Simulation summary

Formula & Space group & System & Theory & Remark & Result \\
\hline
In-Zn-O in the amorphous phase (In:Zn at. ratio 1:3) & - & O atom (neighbours Zn at 1.91 Å (which has 4 O), Zn at 1.92 Å (4 O), In at 2.09 Å (6 O)), defect-free, quenched sample 6, 1 eV broadening, energy scale calibrated to ZnO's measured peak & r²SCAN with half a core hole & not checked against measurements; a learned potential made the glass & peak cross-section of the O K-edge absorption (1st of 2 peaks) 1.03 Mb; peak cross-section of the O K-edge absorption (2nd of 2 peaks) 1.10 Mb \\
β-silicon nitride & P6$_3$/m & Ge replacing Si paired with Hf replacing Si, charge -2, atom: Ge with 3 N at 1.93 to 2.06 Å, part of the defect & PBEsol ΔSCF on r²SCAN geometries & such values missed their lab check & core-level Ge 2p binding-energy shift (relative to Ge on Si's site at charge 0) -2.37 eV \\
hexagonal Ti$_2$AlC & P6$_3$/mmc & Pd replacing C & DFT (r2SCAN) & - & magnetic moment of Pd 0 μB; relaxation volume 11.2 Å³; shortest Pd-Ti distance 2.38 Å; shortest Pd-C distance 2.40 Å \\
hydrogen interstitial defect in a-In-Sn-O, In/Sn = 9/1 & - & 153-atom sample no. 6 & HSE06 (relaxed in HSE06) + transition-state theory with r²SCAN prefactors & a learned potential made the glass; the activation energy is too high, to judge by measurements on In-Ga-Zn oxides & activation energy of the defect's diffusivity (charge +1, 100 to 400 °C) 1.42 eV; log10 of the diffusivity's Arrhenius prefactor in cm²/s (charge +1, 100 to 400 °C) -0.9 \\